Crystal  Space group  System  Method  Remark  Result
3C-SiC  F-43m  interstitial H, net spin 1 μB at charge 0 and 0 μB at charge -1, in a metastable form at charge 0  DFT (r2SCAN)  one charge is never the lowest (negative U); such barriers missed their lab check, and real ones can be far lower  classical electron-capture energy barrier from the crossing of the configuration-coordinate curves, initial charge 0 0.28 eV; electron capture barrier from Marcus theory (initial charge state 0) 0.22 eV; Marcus activation energy for hole capture by the defect in charge state -1 0.03 eV
hexagonal GaN  -  Fe in an interstitial position, net magnetization 4 μB (q = +2), 3 μB (q = +1)  HISS  from an extrapolated curve; such barriers missed their lab check, and real ones can be far lower  ΔEb for hole capture, q = +1 (classical, from potential energy curves along the configuration coordinate) 0.91 eV